Calculated properties

the reactant complex of the gas-phase protolysis Hf(CH3O)2(OH)2 + H2O → Hf(CH3O)(OH)3 + CH3OH, singlet / ωB97M-V//ωB97X-D3(BJ) (remark: not checked against measurements) / enthalpy at 298 K relative to the separated reactants -51.0 kJ/mol
the reactant complex of the gas-phase protolysis Ru(NH2)F4 + NH3 → Ru(NH2)2F3 + HF, doublet / ωB97M-V//ωB97X-D3(BJ) (remark: not checked against measurements) / enthalpy at 298 K relative to the separated reactants -123.1 kJ/mol
reactant adduct in the vapor-phase ligand-exchange step SiH2(OCH3)2 + BH3 → SiH3OCH3 + BH2OCH3, multiplicity: singlet / ωB97M-V//ωB97X-D3(BJ) (remark: not checked against measurements) / enthalpy at 298 K relative to the separated reactants -74.8 kJ/mol
pre-reactive complex for the protonolysis reaction Ga(CH3)F2 + HF → GaF3 + CH4 in the gas phase, multiplicity: singlet / PW6B95-D3(BJ)//ωB97X-D3(BJ) (remark: not checked against measurements) / enthalpy at 298 K relative to the separated reactants -44.0 kJ/mol
complex between the products WCl4 and SiCl(OSiH3)3 of the gas-phase reaction of WCl5 with Si(OSiH3)3, triplet; second reactant: a molecular model of an E′ centre, which is a threefold Si with an unpaired electron; surface modeled: silica / PBE0-D3(BJ)//ωB97X-D3(BJ) (remark: not checked against measurements; strong spin-orbit coupling is left out) / enthalpy at 298 K relative to the separated reactants -271.6 kJ/mol
pre-reactive complex for the protonolysis reaction InCl3 + CH3CH2OH → In(CH3CH2O)Cl2 + HCl in the gas phase, multiplicity: singlet / PW6B95-D3(BJ)//ωB97X-D3(BJ) (remark: not checked against measurements) / enthalpy at 298 K relative to the separated reactants -91.2 kJ/mol
the reactant complex of the gas-phase ligand exchange Co(tmeda)Cl2 + Al(CH3)3 → Co(tmeda)(CH3)Cl + Al(CH3)2Cl, quartet; tmeda: tetramethylethylenediamine / PBE0-D3(BJ)//ωB97X-D3(BJ) (remark: not checked against measurements) / enthalpy at 298 K relative to the separated reactants -73.5 kJ/mol
reactant complex of the gas-phase protolysis Al(CH3CH(CH3)O)(CH3)2 + CH3C(O)OH → Al(CH3C(O)O)(CH3)2 + CH3CH(CH3)OH, multiplicity: singlet / PBE0-D3(BJ)//ωB97X-D3(BJ) (remark: not checked against measurements) / enthalpy at 298 K relative to the separated reactants -50.0 kJ/mol
intermediate of the gas-phase ligand exchange Ir(EtCp)(cod) + AlCl3 → Ir(cod)Cl + Al(EtCp)Cl2, singlet, with both the old and the new bonds; cod: 1,5-cyclooctadiene / PW6B95-D3(BJ)//ωB97X-D3(BJ) (remark: not checked against measurements) / enthalpy at 298 K relative to the separated reactants -32.1 kJ/mol
reactant complex of the gas-phase abstraction Ti(N(CH3)2)2Cl2 + OH → Ti(CH3NCH2)(N(CH3)2)Cl2 + H2O, calculated as a doublet / r2SCAN-D4//ωB97X-D3(BJ) (remark: not checked against measurements) / enthalpy at 298 K relative to the separated reactants -214.1 kJ/mol
an intermediate of the gas-phase ligand exchange MoOCl3 + Zn(C2H5)2 → MoO(C2H5)Cl2 + Zn(C2H5)Cl, doublet, with both the old and the new bonds, off the path / PW6B95-D3(BJ)//ωB97X-D3(BJ) (remark: not checked against measurements) / enthalpy at 298 K relative to the separated reactants -71.8 kJ/mol
reactant complex of the gas-phase abstraction Ru(cymene)(chd) + CH3 → Ru(cyclo[C(C(CH3)2)CHCHC(CH3)CHCH])(chd) + CH4, doublet; chd: 1,3-cyclohexadiene, cymene: p-cymene / r2SCAN-D4//ωB97X-D3(BJ) (remark: not checked against measurements) / enthalpy at 298 K relative to the separated reactants -5.1 kJ/mol